Simulation summary

r2SCAN+rVV10 predicts that Ba-doped tetragonal (P42/nmc) Hf₀.₅Zr₀.₅O₂ with Ba on 3.12% of cation sites and compensating vacancies on 1.56% of O sites (coherent with the (001) plane of the polar phase at +1% biaxial strain, in its own most stable orientation, one SQS supercell (Zr₁₆Hf₁₅BaO₆₃)) (remark: not checked against measurements; the tetragonal cell is distorted, and is tetragonal only on average) has an average high-frequency dielectric constant ε_∞ of 4.84.
transition-state theory on ωB97M-V//r2SCAN+rVV10 gives the reaction NH2* + toluidine → C7H8N* + NH3 (toluidine = p-toluidine) on amorphous Si₃N₄, surface groups: 4.3 NH₂/nm² + 4.3 NH/nm² (1.16 nm² supercell, gas pressure 10 Pa) (remark: r2SCAN+rVV10 missed its lab check on sticking probabilities; crowded by its periodic images; its edge-sharing tetrahedra may be unusually reactive; one patch of a glass that a learned potential made; the slab has a lower form; with estimated vibrations) a lg(r_net / s⁻¹) per site, competing pathways excluded, T = 150 °C of -14.8, a lg(r_net / s⁻¹) per site, competing pathways excluded, T = 250 °C of -12.3, a lg(r_net / s⁻¹) per site, competing pathways excluded, T = 350 °C of -10.6 and a lg(r_net / s⁻¹) per site, competing pathways excluded, T = 450 °C of -9.4.
ωB97X-D3(BJ) predicts that the transition state of the gas-phase protolysis Cu(acac)2 + HCl → Cu(acac)Cl + Hacac (doublet path; Hacac: acetylacetone (enol), acac: acetylacetonate) has an imaginary frequency ν‡ (absolute value) of 69 1/cm, a Hirshfeld group charge Q of the atoms originating from the first reactant of 0.34 e and a sum of atomic spin populations over the first reactant of 1.00.
CCSD(T)//ωB97X-D3(BJ) predicts that the dissociation of CH₂FCHF₂ into CH₂FCHF and F in the gas phase (parent molecule: 1,1,2-trifluoroethane) (remark: not checked against measurements) has a 0 K bond dissociation energy of 5.07 eV.
rev-vdW-DF2 gives Al(CH₃)₂ClF adsorbed on the Al-terminated Al₃Ti(110) surface a d(Cl_ads–Al_surf), shortest of 2.42 Å, a d(F_ads–Al_surf), shortest of 1.86 Å, an adsorbate Al–C bond length of 1.95 Å, an adsorbate Al–Cl bond length of 2.32 Å and an adsorbate Al–F bond length of 1.82 Å.
r2SCAN molecular dynamics predicts that one impact of a neutral 14 eV Ar atom on graphite cut parallel to the (0001) plane (incidence angle 60° from the surface normal, impact parameters 1.38 and 1.31 Å to two top-layer C atoms, slab at 0 K, depth measured from the topmost host atom, positive inward) (remark: one trajectory, not a mean) has a kinetic energy of the substrate at t = 177.8 fs of 2.72 eV.
PBE0-D3(BJ) gives gaseous W(NtBu)2I2 a W-N internuclear separation (center-ligand) of 1.731 Å, a W-I internuclear separation (center-ligand) of 2.636 Å, an intrinsic atomic orbital partial charge on the central tungsten of 1.14 e and a central-atom W charge from Bader charge analysis of 2.13 e.
r2SCAN+rVV10 predicts that one Ir atom on free-standing monolayer 1H-WS2 with O in place of one S of the upper face (remark: this method missed its lab check; a lower state that displaces an atom of the sheet isn't counted) has an E_bind at the most favourable binding site, free-atom reference, positive when bound of 2.80 eV, an energy change on moving one Ir atom from the bulk to its most stable site of 4.78 eV and an energy of the lowest-energy site referenced to the adatom on the pristine sheet of 0.01 eV.
ωB97X-D3(BJ) gives gaseous CBrI3⁺ (doublet, rearranged, cation of: bromotriiodomethane) a stockholder (Hirshfeld) charge on C of -0.10 e, a stockholder (Hirshfeld) charge on Br of 0.12 e, a lowest Hirshfeld (stockholder) charge at any one iodine centre of 0.19 e, a maximum Hirshfeld partial charge among the I atoms of 0.40 e, a Hirshfeld ρ_s(C) of 0.03 and a Hirshfeld ρ_s(Br) of 0.00.
PBEsol ΔSCF on r2SCAN+rVV10 geometries predicts that a C atom (in C6H18HfN3; bonded to 3 H and N; one of 6 alike) of reacted Hf(NMe2)4 (split into C6H18HfN3 (on Mo and O) and C2H6N (on Mo)) on Mo(110)-(2×1)-O (θ = 1/2, 3-fold hollow sites) (surface coverage 0.89 nm⁻²) (remark: its lab check passed, but had no case like this; other products may be lower) has a C 1s BE (vs. E_F, one-point calibration to experiment) of 285.20 eV.
r²SCAN predicts that cubic ruthenium monoaluminide (#221) (uniaxial tension along [100] superimposed on a constant hydrostatic pressure of 8 GPa, other stress components relaxed, stress and strain relative to the hydrostatic state) has a [010] lateral strain at a longitudinal tensile strain of 1% of -0.3 %, a [010] lateral strain at a longitudinal tensile strain of 2.5% of -0.8 %, a [010] lateral strain at a longitudinal tensile strain of 5% of -1.5 %, a [010] lateral strain at a longitudinal tensile strain of 7.5% of -2.2 %, a [010] lateral strain at a longitudinal tensile strain of 10% of -2.9 % and a [010] lateral strain at a longitudinal tensile strain of 12.5% of -3.5 %.
HSE06 ΔSCF on r2SCAN+rVV10 geometries predicts that a C atom (bonded to 3 H and Ga; one of 2 alike) of intact adsorbed GaMe3 on amorphous Al2O3 with 7.2 F per nm² (coverage 0.90 per nm²) (remark: not checked against measurements; one small patch, and a learned potential made the glass; the surface is metastable, as it has a lower form; at best metastable, as a reacted form is lower; a bond of the surface opens) has a C 1s CLS (ref.: C bonded to 3 H and Ga in GaMe3 gas) of 0.38 eV.
r2SCAN + spin-orbit coupling gives full-Heusler AlScAu₂ (r2SCAN-relaxed structure) a G/A (ballistic) across (001) of 0.657 ×10¹⁵ S/m², a G/A (ballistic) across (110) of 0.689 ×10¹⁵ S/m² and a G/A (ballistic) across (111) of 0.733 ×10¹⁵ S/m².
r2SCAN+rVV10 predicts that a freestanding (101)-oriented ZrO₂ thin film 8 cation layers thick, cut from the ferroelectric orthorhombic Pca2_1 phase (polar axis ∥ c, biaxial strain ε = -3%, 1 × (OH⁻ on the +P face, H⁺ on the −P face) added per 35 Å² surface cell) (remark: not checked against measurements) has a bulk-referenced out-of-plane strain between cation planes 7 and 8 (labeled from the face with positive bound polarization charge) of -8.5 %.
r2SCAN on HSE06 geometries gives interstitial carbon next to a nitrogen interstitial defect in 4H-carborundum (4H polytype, charge 0, spin 1/2, about C1 symmetry, nucleus: Si with 4 C at 1.85 to 1.90 Å, 2.76 Å from the atom with the most spin) (remark: this charge is never the stable one; the isotropic part lacks core polarization) an isotropic ²⁹Si hyperfine parameter A_iso of -119 MHz and a ²⁹Si anisotropic HFCC A_aniso (A∥ = A_iso + 2A_aniso) of -7.45 MHz.
ωB97M-V//ωB97X-D3(BJ) gives the dissociation of gas-phase SnO(OH)₂⁺ into Sn(OH)₂⁺ and O (remark: not checked against measurements) a dissociation energy D_0 of 2.18 eV.
optB88-vdW//rev-vdW-DF2 gives CH₃CH(CH₃)CH₃ on Al-terminated θ-CuAl₂(001) (remark: the same calculation in rev-vdW-DF2 missed its lab check on binding energies) a harmonic free energy of adsorption at 10 Pa and 200 °C of 0.65 eV, a harmonic free energy of adsorption at 10 Pa and 300 °C of 0.86 eV and a harmonic free energy of adsorption at 10 Pa and 400 °C of 1.07 eV.
r2SCAN+rVV10 predicts that PhSH adsorbed on amorphous SiO2 with 4.1 OH per nm² (not dissociated, surface concentration 0.69E14 cm-2) (remark: one small patch, and a learned potential made the glass; the surface is metastable, as it has a lower form) has an adsorbate charge state from Bader charge analysis (net charge, electron gain negative) of 0.08 e and a vacuum-level change caused by the adsorbate of 0.07 eV.
PBEsol gives CaHfO₃ perovskite ((111) film, -2% epitaxial strain, P21/c structure, pseudocubic cell with a ≤ b ≤ c) (remark: the same calculation in PBEsol on the r2SCAN+rVV10 structure missed its lab check) an optical dielectric constant along the a axis of 4.39, a clamped-ion permittivity along the b axis of 4.48 and an ε_∞ along c of 4.48.
r2SCAN with HSE06 band edges + a polaron self-interaction correction gives a substitutional magnesium impurity at the germanium site in hexagonal germanium oxide (chemical potentials referenced to the elemental phases) (remark: not checked against measurements) a formation energy with the Fermi level at midgap of 2.08 eV and a preferred defect charge q with the electron chemical potential at mid-gap of -1 e.
RPBE//r2SCAN+rVV10 predicts that the reaction benzotriazole → C6H4N3* + H* (by N-H scission) on bare Ru(0001) (1.01 nm² cell) (remark: r2SCAN+rVV10 missed its lab check on barriers) has a ΔE‡ (from the adsorbed state) of 0.66 eV and an apparent activation energy relative to the separated reactants of 0.45 eV.
RPBE//rev-vdW-DF2 gives adsorbed SiH₂CH₃ on Si-terminated tetragonal WSi₂(112) (remark: the same calculation in rev-vdW-DF2 missed its lab check; some starts fell apart, so it may be short-lived) a reaction energy to form it from the gases CH₄, SiH₄ and H₂ of -0.20 eV.
PBEsol predicts that the {100}-microfaceted close-packed step (A step) on the (111) surface of scandium trialuminide (L12 structure, unreconstructed, one layer high, from the vicinal (112) surface with terraces 6.7 Å wide, second lowest-energy edge termination in PBEsol at midway chemical potentials, whose least coordinated atom is Al with 7 neighbours, with 0.33 fewer Sc atoms per period than the crystal and its terraces would have, mean over the Al atoms with 10 neighbours within 3.46 Å) has an outward relaxation perpendicular to the vicinal surface relative to the bulk-terminated position of 0.13 Å and an average change from bulk in the lengths of bonds to neighboring atoms of 0.5 %.
r²SCAN predicts that F on O's site in amorphous InGaZnO4 of low density (5.24 g/cm³) (at an O site originally bonded to Zn at 1.86 Å, Zn at 1.89 Å, In at 2.05 Å) (remark: a learned potential made the glass; not checked against measurements; one site in one model; in a larger cell the conduction band may take its electrons; includes a lasting rearrangement of the glass) has a (+/-) level's depth below the conduction band minimum of -0.82 eV.